Simulation summary

[HSE06] CaLaPTe (space group R3m), (11-20)-oriented surface, 19.5 Å film: calculated E_g (direct) = 1.301 eV
[HSE06] Mo3Ni2O8 (space group P6_3mc), neutral vacant O site (next to 3 Mo), 26-atom cell: average outward displacement of the defect's nearest neighbors = -0.015 Å, maximum host-atom displacement Δr_max = 0.063 Å
[LDA] Zr4C2TeSe (space group P-6m2): near-Fermi-level density of states (DOS, window half-width ≈ 0.2 eV) = 0.231 states/eV per atom
[HSE06] BiGaPt2Zr2 (space group I-42d), (110)-oriented surface, 11.2 Å film: EA = 3.86 eV
[PET-MAD-S 1.6 (machine-learned potential)] Au2BaCa (space group Fm-3m): Hill shear modulus = 15.52 GPa, VRH Young's modulus = 41.44 GPa, elastic stiffness coefficient c11 = 69.83 GPa, elastic stiffness coefficient c12 = 28.05 GPa, elastic stiffness coefficient c44 = 12.69 GPa, isotropic Poisson ratio (VRH) = 0.336
[vdW-DF-cx] Te2W (space group P-6m2), nanosheet, 3 layers (remark: doubtful): harmonic mean of the directional hole effective masses = 0.435 mₑ
[r2SCAN] CoGe4Ir (space group P4/mmm), (101)-oriented surface, 6.6 Å film: γ_surf = 0.83 J m-2
[r2SCAN] Ni8Sb (space group I4/mmm), (100) surface, 11.3 Å film (remark: doubtful): work function Φ = 4.35 eV